When BaAg2SnS4 (space group I222) (ε_[010] = -3.6%, uniaxial) is calculated with DFT-r2SCAN (remark: without LO-TO splitting), the maximum zone-center phonon frequency (no LO-TO splitting) is 353 cm^-1.
When ordered Ga0.5Al0.5Sb (space group Pmm2) is calculated with DFT-r2SCAN, the calculated VBM–CBM gap is 0.97 eV.
When Li2TlGaTe4 (space group I-4) is calculated with DFT-r2SCAN, the lattice constant a is 6.440 Å, the length of lattice vector c is 12.44 Å, the crystal density is 5.138 g/cm³, the average nearest-neighbor distance is 2.695 Å, the shortest bond length from Te to its first coordination sphere is 2.630 Å and the maximum first-shell Te–neighbour separation r_max is 2.877 Å.
We ran mBEEF on Hf2Ta3Pt (space group R-3m) (same cell size and shape as Hf2V3Pt) and found that its N(E) within ~0.2 eV of E_F is 0.561 states/eV per atom.